{"formula": "alpha-As2Te3", "case": "Na_As defect, 4i lattice site, nearest-neighbour shell of 3 Te atoms, mean separation 2.66 Å", "xc": "DD-RSH-CAM", "remark": "a lower state may be missing; a further charge may be stable; this method missed its lab check", "highest stable charge [e]": 0.00, "lowest stable charge [e]": -2}
{"formula": "ferroelectric LiTaO3", "sg": "R3c", "case": "As on Li's site", "xc": "r2SCAN with HSE06 band edges", "remark": "a further charge may be stable", "highest stable charge [e]": 4, "lowest stable charge [e]": 2}
{"formula": "ordered Hf0.5Zr0.5O2", "sg": "#2", "case": "C_Hf defect, alloy with an ordered atomic arrangement", "xc": "r2SCAN with HSE06 band edges", "remark": "a further charge may be stable", "highest stable charge [e]": 0.00, "lowest stable charge [e]": -2}
{"formula": "diamond (C)", "case": "W_C defect", "xc": "HSE06", "highest stable charge [e]": 2, "lowest stable charge [e]": -1}